formula, method, remark, result
crystalline OsRu on amorphous ZrO2, r2SCAN meta-GGA, a learned potential made the glass, "Φ_m,vac (separated metal slab) 5.183 eV; W_sep (unrelaxed) 1.502 J m⁻²"
largely disordered Ir3Ba on amorphous ZrO2 with 7 O/nm² between them, r2SCAN meta-GGA, a learned potential made the glass, "Φ_m,vac (separated metal slab) 2.791 eV"
"crystalline Ti3MoC4 on an a-HfO2 substrate, with 4.5 O/nm² at the interface", r2SCAN meta-GGA, a learned potential made the glass, "Φ_m,vac (separated metal slab) 4.973 eV"
largely disordered Sr3Rh on amorphous ZrO2, r2SCAN meta-GGA, a learned potential made the glass, "Φ_m,vac (separated metal slab) 2.694 eV; W_sep (unrelaxed) 3.226 J m⁻²"
crystalline Ta3NbN4 on amorphous ZrO2, r2SCAN meta-GGA, a learned potential made the glass, "Φ_m,vac (separated metal slab) 5.018 eV; W_sep (unrelaxed) 1.087 J m⁻²"
crystalline Zr3MoN4 on an a-HfO2 substrate, r2SCAN meta-GGA, a learned potential made the glass, "Φ_m,vac (separated metal slab) 2.587 eV; W_sep (unrelaxed) 2.322 J m⁻²"
largely disordered Sc3Ir on amorphous Al2O3 with 2 O/nm² between them, r2SCAN meta-GGA, a learned potential made the glass, "Φ_m,vac (separated metal slab) 3.160 eV; W_sep (unrelaxed) 3.457 J m⁻²"
crystalline CuNi on an a-ZrO2 substrate, r2SCAN meta-GGA, a learned potential made the glass, "Φ_m,vac (separated metal slab) 5.027 eV; W_sep (unrelaxed) 1.266 J m⁻²"
"crystalline Ru3Pt on an a-ZrO2 substrate, with 7 O/nm² at the interface", r2SCAN meta-GGA, a learned potential made the glass, "Φ_m,vac (separated metal slab) 6.292 eV; W_sep (unrelaxed) 1.437 J m⁻²"
"crystalline Hf3TiN4 on an a-Al2O3 substrate, with 2 O/nm² at the interface", r2SCAN meta-GGA, a learned potential made the glass, "Φ_m,vac (separated metal slab) 4.785 eV; W_sep (unrelaxed) 3.863 J m⁻²"
"crystalline W3Ru on an a-ZrO2 substrate, with 2 O/nm² at the interface", r2SCAN meta-GGA, a learned potential made the glass, "Φ_m,vac (separated metal slab) 5.112 eV; W_sep (unrelaxed) 3.810 J m⁻²"
Pd3Y on an a-HfO2 substrate, r2SCAN meta-GGA, a learned potential made the glass, "Φ_m,vac (separated metal slab) 3.315 eV; W_sep (unrelaxed) 2.667 J m⁻²"
"largely disordered RuZr on an a-Al2O3 substrate, with 2 O/nm² at the interface", r2SCAN meta-GGA, a learned potential made the glass, "Φ_m,vac (separated metal slab) 3.472 eV; W_sep (unrelaxed) 3.623 J m⁻²"
Ga3In on an a-ZrO2 substrate, r2SCAN meta-GGA, a learned potential made the glass, "Φ_m,vac (separated metal slab) 4.161 eV; W_sep (unrelaxed) 0.729 J m⁻²"
"crystalline Hf3ZrN4 on an a-ZrO2 substrate, with 7 O/nm² at the interface", r2SCAN meta-GGA, a learned potential made the glass, "Φ_m,vac (separated metal slab) 5.524 eV"
crystalline Ta3V on an a-HfSiO4 substrate, r2SCAN meta-GGA, a learned potential made the glass, "Φ_m,vac (separated metal slab) 4.679 eV; W_sep (unrelaxed) 2.334 J m⁻²"
"crystalline Hf3TaN4 on an a-Al2O3 substrate, with 2 O/nm² at the interface", r2SCAN meta-GGA, a learned potential made the glass, "Φ_m,vac (separated metal slab) 4.809 eV; W_sep (unrelaxed) 3.951 J m⁻²"
CrY on amorphous ZrO2, r2SCAN meta-GGA, a learned potential made the glass, "Φ_m,vac (separated metal slab) 3.078 eV; W_sep (unrelaxed) 4.197 J m⁻²"
crystalline CrW on an a-ZrO2 substrate, r2SCAN meta-GGA, a learned potential made the glass, "Φ_m,vac (separated metal slab) 4.850 eV; W_sep (unrelaxed) 2.934 J m⁻²"
"crystalline Pt3Au on an a-Al2O3 substrate, with 2 O/nm² at the interface", r2SCAN meta-GGA, a learned potential made the glass, "Φ_m,vac (separated metal slab) 5.952 eV; W_sep (unrelaxed) 1.177 J m⁻²"
largely disordered Zr3Rh on an a-Al2O3 substrate, r2SCAN meta-GGA, a learned potential made the glass, "Φ_m,vac (separated metal slab) 3.490 eV; W_sep (unrelaxed) 4.309 J m⁻²"
"crystalline Zr3Ti on an a-HfO2 substrate, with 2 O/nm² at the interface", r2SCAN meta-GGA, a learned potential made the glass, "Φ_m,vac (separated metal slab) 3.622 eV; W_sep (unrelaxed) 4.025 J m⁻²"
"crystalline AuW on an a-Al2O3 substrate, with 4.5 O/nm² at the interface", r2SCAN meta-GGA, a learned potential made the glass, "Φ_m,vac (separated metal slab) 5.627 eV; W_sep (unrelaxed) 2.008 J m⁻²"
Co3V on amorphous Al2O3, r2SCAN meta-GGA, a learned potential made the glass, "Φ_m,vac (separated metal slab) 4.203 eV; W_sep (unrelaxed) 1.922 J m⁻²"
largely disordered PtZr on amorphous HfSiO4, r2SCAN meta-GGA, a learned potential made the glass, "Φ_m,vac (separated metal slab) 3.468 eV; W_sep (unrelaxed) 2.475 J m⁻²"
Co3Cd on an a-HfO2 substrate, r2SCAN meta-GGA, a learned potential made the glass, "Φ_m,vac (separated metal slab) 3.982 eV; W_sep (unrelaxed) 0.714 J m⁻²"
"largely disordered Pd3Ba on an a-HfO2 substrate, with 4.5 O/nm² at the interface", r2SCAN meta-GGA, a learned potential made the glass, "Φ_m,vac (separated metal slab) 3.381 eV"
crystalline NbTa on an a-Al2O3 substrate, r2SCAN meta-GGA, a learned potential made the glass, "Φ_m,vac (separated metal slab) 4.612 eV; W_sep (unrelaxed) 3.259 J m⁻²"
Ni3Ru on amorphous HfO2, r2SCAN meta-GGA, a learned potential made the glass, "Φ_m,vac (separated metal slab) 4.352 eV; W_sep (unrelaxed) 2.010 J m⁻²"
Ta3Nb on an a-Al2O3 substrate, r2SCAN meta-GGA, a learned potential made the glass, "Φ_m,vac (separated metal slab) 3.832 eV; W_sep (unrelaxed) 3.023 J m⁻²"
IrTc on an a-HfO2 substrate, r2SCAN meta-GGA, a learned potential made the glass, "Φ_m,vac (separated metal slab) 4.517 eV; W_sep (unrelaxed) 2.398 J m⁻²"
"largely disordered Y3Nb on an a-Al2O3 substrate, with 2 O/nm² at the interface", r2SCAN meta-GGA, a learned potential made the glass, "Φ_m,vac (separated metal slab) 3.030 eV; W_sep (unrelaxed) 3.903 J m⁻²"